{"formula": "CdNi5", "sg": "P4/mmm, tetragonal", "xc": "DFT (r2SCAN)", "atomic volume [Å^3/atom]": 11.9}